DFT results

1. tetragonal Cu3Ga2Cr12Se24 [I-4m2]: DFT (r2SCAN) elastic stiffness C11 111 GPa, elastic stiffness C12 46.1 GPa, elastic stiffness C13 51.9 GPa, elastic stiffness C33 105 GPa, elastic stiffness C44 30.3 GPa, elastic stiffness C66 26.4 GPa
2. hexagonal Ca6CoN5 [P63/mcm]: DFT (r2SCAN) elastic stiffness C11 157 GPa, elastic stiffness C12 60.1 GPa, elastic stiffness C13 36.1 GPa, elastic stiffness C33 167 GPa, elastic stiffness C44 24.6 GPa